{"formula": "reactant complex of the gas-phase ligand exchange TaH3Cp2 + AlH3 → TaH4Cp + AlH2Cp", "case": "singlet state", "xc": "ωB97X-D3(BJ)", "Al-C distance (bond that the reaction forms) [Å]": 3.18, "Al-C Mayer bond order (bond that the reaction forms)": 0.03}
{"formula": "the product complex of the gas-phase protolysis Al(CH3)2Cl + H2O2 → Al(CH3)(OOH)Cl + CH4", "case": "singlet", "xc": "ωB97X-D3(BJ)", "Al-C distance (bond that the reaction breaks) [Å]": 2.95, "Al-C Mayer bond order (bond that the reaction breaks)": 0.14, "H-O distance (bond that the reaction breaks) [Å]": 2.74, "H-O Mayer bond order (bond that the reaction breaks)": 0.00, "Al-O distance (bond that the reaction forms) [Å]": 1.77, "Al-O Mayer bond order (bond that the reaction forms)": 1.35}
{"formula": "reaction of Al(C2H5)2Cl with HCl to form Al(C2H5)Cl2 and C2H6 in the gas phase", "xc": "ωB97X-D3(BJ)", "Al-C distance (reacting bond in the first reactant) [Å]": 1.95, "Al-C Mayer bond order (reacting bond in the first reactant)": 1.06, "Hirshfeld charge on the Al in the first reactant [e]": 0.56, "H-Cl distance (reacting bond in the second reactant) [Å]": 1.28, "H-Cl Mayer bond order (reacting bond in the second reactant)": 0.99}
{"formula": "reactant complex of the gas-phase ligand exchange Al(CH3)2Cl + Al(N(CH3)2)3 → Al(N(CH3)2)(CH3)Cl + Al(N(CH3)2)2(CH3)", "case": "singlet state", "xc": "ωB97X-D3(BJ)", "Al-C distance (bond that the reaction forms) [Å]": 3.89, "Al-C Mayer bond order (bond that the reaction forms)": 0.00}
{"formula": "product complex for the gas-phase ligand-exchange reaction W(CH3)6 + AlCl3 → W(CH3)5Cl + Al(CH3)Cl2", "case": "singlet state", "xc": "ωB97X-D3(BJ)", "Al-C distance (bond that the reaction forms) [Å]": 1.93, "Al-C Mayer bond order (bond that the reaction forms)": 1.13}
{"formula": "transition state of the gas-phase protolysis Al(CH3CH(CH3)O)(CH3)2 + N2H4 → Al(CH3CH(CH3)O)(NH2NH)(CH3) + CH4", "case": "S = 0 pathway", "xc": "ωB97X-D3(BJ)", "Al-C distance (breaking bond) [Å]": 2.18, "Al-C Mayer bond order (breaking bond)": 0.59, "H-N distance (breaking bond) [Å]": 1.35, "H-N Mayer bond order (breaking bond)": 0.37, "Al-N distance (forming bond) [Å]": 1.90, "Al-N Mayer bond order (forming bond)": 0.80}
{"formula": "the reactant complex of the gas-phase ligand exchange TaCp(CO)4 + AlH3 → TaH(CO)4 + AlH2Cp", "case": "singlet", "xc": "ωB97X-D3(BJ)", "Al-C distance (bond that the reaction forms) [Å]": 4.20, "Al-C Mayer bond order (bond that the reaction forms)": 0.00}